Simulation summary

the Li-La-Pt compound LiLa2Pt3 (#166) was studied in DFT (PBE), where its net magnetic moment μ equals 0.00 μB/atom.
the sodium barium yttrium fluoride NaBaYF6 (#190) was studied in HSE06 hybrid DFT, where its calculated Eg^dir equals 9.19 eV.
Within r2SCAN meta-GGA, Pd2SeI2 (#141) is found to have a net magnetic moment μ of 0.00 μB/atom.
Within r²SCAN+U, the nickel actinium fluoride NiAcF6 (#12) is found to have a crystallographic density Dx of 6.59 g/cm3 and an E_hull (compound itself excluded from the hull) of -1 meV/atom.
UCs2O2Br4 (#14) was studied in r²SCAN+rVV10, where its net magnetic moment μ equals 0.00 μB/atom.
Within r2SCAN meta-GGA, LiNbN2 (Pc) is found to have a crystallographic density Dx of 4.70 g/cm3, an E_hull (compound itself excluded from the hull) of 66 meV/atom and a cohesive energy Ec of 5.47 eV atom⁻¹.
Within DFT (PBE), CaCoN (P42/mmc) is found to have a formation energy from the elements of -0.60 eV atom⁻¹.
the cesium nickel hydride Cs2NiH4 (#139) was studied in HSE06 hybrid DFT, where its calculated Eg^dir equals 2.87 eV.
Within r²SCAN+rVV10, RbTl2SbF6 (Cm) is found to have a net magnetic moment μ of 0.00 μB/atom.
Within DFT (PBEsol), the cobalt nitride Co2N (#58) is found to have a crystallographic density Dx of 8.29 g/cm3 and a Fermi-level density of states of 0.97 per eV per atom. In experiments on Co2N (Pnnm), the density is 7.66 g/cm³ (X-ray density).
Within r2SCAN meta-GGA, the magnesium cobalt nickel silicide Mg4CoNi3Si4 (#6) is found to have a formation energy from the elements of -0.41 eV atom⁻¹.
Within r2SCAN meta-GGA, the cesium molybdenum selenide CsMo2Se2 (#187) is found to have a crystallographic density Dx of 5.13 g/cm3, an E_hull (compound itself excluded from the hull) of 53 meV/atom and a cohesive energy Ec of 4.23 eV atom⁻¹.
Within r2SCAN meta-GGA, EuSiF6 (#163) is found to have a formation energy from the elements of -3.71 eV atom⁻¹.
Within r2SCAN meta-GGA, the lithium gadolinium sulfide LiGdS2 (#166) is found to have an atomic volume of 20.9 A^3/atom.
hexagonal LiBH4 was studied in HSE06 hybrid DFT, where its calculated Eg^dir equals 8.50 eV.
Within HSE06 hybrid DFT, the radium actinium bismuth oxide Ra2AcBiO6 (#12) is found to have a calculated band gap of 3.35 eV.